| formula | functional | C–H distance in the transition state, breaking bond [Å] | abs(ν_imag) at the TS, rigid slab [cm-1] | Q_ads^TS (Bader, net) [e] | ΔE_ZPE‡ for the forward reaction [eV] |
|---|---|---|---|---|---|
| *CCHCHCHO → *CCHCHCO + *H over W(110) | rev-vdW-DF2 | 1.48 | 856 | -2.07 | -0.14 |